PET-OMat-S (machine-learned potential) gives a (100) slab of yttrium tetraboride (space group P4/mbm) (14.0 Å thick film) an E_surf of 2.24 J/m².
PBEsol predicts that the (100) surface of Ru2PAs (space group Pmn21) (4.8 Å film) has an E_surf of 1.72 J/m².
PET-MAD-S 1.6 (machine-learned potential) gives a (010) slab of delta-caesium lead triiodide (space group Pnma) (4.8 Å thick film) an E_surf of 0.13 J/m².
SCAN predicts that a (100) slab of polar orthorhombic hafnium(IV) oxide (space group Pca2_1) (10.4 Å thick film) (remark: doubtful: it includes the strain energy of another functional's geometry) has an E_surf of 1.54 J/m².
r²SCAN predicts that a (001) slab of Al3Ru2 (space group I4/mmm) (21.4 Å thick film) has an E_surf of 1.40 J/m².
LDA gives a (100) slab of BiNa3O4 (space group I-42m) (10.5 Å thick film) (remark: doubtful: it includes the strain energy of another functional's geometry) an E_surf of 0.86 J/m².
PBEsol gives a (11-20) slab of SnLi2N2 (space group P-3m1) (4.9 Å thick film) an E_surf of 1.63 J/m².
PBE predicts that a (110) slab of beta-nickel monoaluminide (4.1 Å thick film) has an E_surf of 1.64 J/m².
PET-OMat-S (machine-learned potential) predicts that a (110) slab of CsCl-type TiRu (10.9 Å thick film) has an E_surf of 2.52 J/m².
PET-MAD-S 1.6 (machine-learned potential) gives the (110) surface of Ca4ZnO5 (space group I4/m) (15.9 Å film) an E_surf of 1.26 J/m².
PBE gives the (110) surface of OsRuB4 (space group Pmm2) (4.9 Å film) (remark: doubtful: it includes the strain energy of another functional's geometry) an E_surf of 2.12 J/m².
PBE predicts that a (110) slab of B3 beryllium telluride (5.9 Å thick film) (remark: doubtful: it includes the strain energy of another functional's geometry) has an E_surf of 0.43 J/m².